DFT results

double perovskite Ba$_{2}$MnMoO$_{6}$ by HSE06 with independent particles, at long wavelengths => long-wavelength birefringence in the independent-particle approximation with HSE06 bands 0.000, long-wavelength refractive index (HSE06-IPA) 2.20